Computed values

## clean (110) surface of molybdenum, reaction [C2H5O]* + Mo(CO)6 → [C2H5O]Mo(CO)5* + CO at a full inhibitor layer of ethanol (bound by EtOH → C2H5O* + ½ H2; 5.9 per nm²), 1.54 nm² cell
r2SCAN+rVV10 results
interatomic distance between the reacting molybdenum and oxygen atoms at the transition state: 3.09 Å
interatomic distance between the reacting molybdenum and carbon atoms at the transition state: 2.70 Å

## amorphous Al₂O₃ with 7.2 OH/nm², reaction [C2H5O]* + Mo(cht)(CO)3 → [C2H5O]Mo(cht)(CO)2* + CO (Mo(cht)(CO)3 = tricarbonyl(cycloheptatriene)molybdenum) at a full inhibitor layer of ethanol (bound by EtOH + OH* → C2H5O* + H2O; 5.4 per nm²), 1.11 nm² cell
r2SCAN+rVV10 results
remark: a spectator ligand has slipped on or left its metal; an unconfirmed saddle; one patch of a glass that a learned potential made; the slab has a lower form
interatomic distance between the reacting molybdenum and oxygen atoms at the transition state: 2.24 Å
interatomic distance between the reacting molybdenum and carbon atoms at the transition state: 2.96 Å

## a-Si₃N₄ surface bearing 4.3 NH₂ groups and 4.3 NH groups per nm², reaction [C5H7O2]* + Mo(cht)(CO)3 → [C5H7O2]Mo(cht)(CO)2* + CO (Mo(cht)(CO)3 = tricarbonyl(cycloheptatriene)molybdenum) at a full inhibitor layer of acetylacetone (enol) (bound by Hacac + NH2* → C5H7O2* + NH3; 3.4 per nm²), less one molecule per cell,, 1.16 nm² cell
r2SCAN+rVV10 results
remark: an unconfirmed saddle; one patch of a glass that a learned potential made; the slab has a lower form
interatomic distance between the reacting molybdenum and oxygen atoms at the transition state: 2.15 Å
interatomic distance between the reacting molybdenum and carbon atoms at the transition state: 2.57 Å

## bare Ru(0001), reaction [C2H3O2]* + MoO2Cl2 → Cl* + [C2H3O2]MoO2Cl* at a full inhibitor layer of acetic acid (bound by AcOH → C2H3O2* + ½ H2; 7.6 per nm²), 1.57 nm² cell
r2SCAN+rVV10 results
remark: an unconfirmed saddle
interatomic distance between the reacting molybdenum and oxygen atoms at the transition state: 3.86 Å
interatomic distance between the reacting molybdenum and chlorine atoms at the transition state: 2.92 Å
interatomic distance between the reacting chlorine and ruthenium atoms at the transition state: 3.43 Å
interatomic distance between the reacting oxygen and ruthenium atoms at the transition state: 2.11 Å